Mg14 Mn1 Y1 in No. 187 by HSE03 → average DOS within approximately ±0.4 eV of the Fermi level 0.437 states/eV per atom, electron spin polarization in an energy window around EF -4.46 %, maximum local spin moment 4.634 Bohr magnetons
Au5 Pd5 Sr2 in No. 47, calcium on the strontium site (next to 6 Au and 12 Pd), sublattice concentration 1/4 by GGA-PBEsol → average DOS within approximately ±0.4 eV of the Fermi level 0.485 states/eV per atom
Ru3Ni2Al5 in P2/m, Mn substituting for Ru (site 2 of 2), 16.7% Mn by LDA → average DOS within approximately ±0.4 eV of the Fermi level 0.418 states/eV per atom, electron spin polarization in an energy window around EF -28.80 %, net magnetic moment of the simulation cell (spin only) 2.401 Bohr magnetons, maximum local spin moment 2.171 Bohr magnetons
Co3 Mo1 Rh3 Ta1 in No. 187, neutral rhodium-on-cobalt antisite, cell size N_atoms = 24 by HSE12 → average DOS within approximately ±0.4 eV of the Fermi level 0.288 states/eV per atom, electron spin polarization in an energy window around EF -7.15 %, maximum local spin moment 2.111 Bohr magnetons